Simulation summary

Formula	Space group	Case	Theory	Remark	Result
AlGaB₂As₄	Amm2, #38	-	DFT-PBEsol	without LO-TO splitting	highest optical phonon frequency at Γ 605 1/cm
LaCaSi4	I-4m2	on the lattice of SrCaSi4	SOGGA	-	density of states N(E) averaged over approximately E_F ± 0.2 eV 0.413 states/eV per atom
Ba₂NI	R3̄m, #166	-	DFT-PBEsol	-	elastic Debye temperature θ_D 189.8 K
Mg₆S₅Se	C2/m, #12	-	LAK	-	directionally averaged hole effective mass (harmonic mean) 0.553 mₑ